{"formula": "rhombohedral Sr2TeS", "sg": "R-3m, rhombohedral", "xc": "DD-r²SCANH with spin-orbit coupling", "calculated electronic band gap [eV]": 2.72}
{"formula": "rhombohedral Li7N2F", "sg": "R3m, rhombohedral", "xc": "GGA-PBEsol", "calculated electronic band gap [eV]": 1.33}